We ran HSE06-D3(BJ)//r²SCAN+rVV10 on the reaction C2H2(g) → C2H2* (addition to dangling bonds; one C atom bonds to each site) at two neighbouring rebonded atoms at a step's foot (bare Si and bare Si) on otherwise H-covered Si(001)-(2×1) with SB steps (rebonded) (cell cross-section 4.73 nm² parallel to the surface) (remark: not checked against measurements; one of the step's bonds has already formed) and found that its E_ads before reaction (negative = bound) is -1.01 eV.
When the reaction Zr-O-H* + HfCl4 → Zr-O-HfCl3* + HCl (next cycle's ligand exchange; following O-H* + ZrCl4 → O-ZrCl3* + HCl and then O-ZrCl3* + H2O → O-ZrCl2(OH)* + HCl and then O-ZrCl2(OH)* + H2O → O-ZrCl(OH)2* + HCl and then O-ZrCl(OH)2* + H2O → O-Zr(OH)3* + HCl; the grafted Zr is bonded to one O and one OH of the surface) on hydroxylated α-cristobalite SiO2(101) with 4.9 single silanols per nm² (cell cross-section 1.63 nm² parallel to the surface) is calculated with RPBE//r²SCAN+rVV10 (remark: not checked against measurements), the E_ads before reaction (negative = bound) is -0.71 eV, the reaction energy from separated reactants to separated products is 0.05 eV, the reaction energy at the most stable site found, from separated reactants to separated products is -0.03 eV, the reaction energy from separated reactants to adsorbed products, before desorption is 0.33 eV and the product desorption energy is -0.27 eV.